DFT results

| Compound | Symmetry | Functional | Field gradient Vzz (Mg) [×10²¹ V/m²] | Field gradient's asymmetry (Mg) | Quadrupole coupling size (Mg) [MHz] | Highest NQR line (Mg) [MHz] | Field gradient Vzz (Te) [×10²¹ V/m²] | Field gradient's asymmetry (Te) |
|---|---|---|---|---|---|---|---|---|
| MgTeO₄ | Pnc2 | DFT-r2SCAN | -1.17 | 0.16 | 5.61 | 1.67 | -28.2 | 0.03 |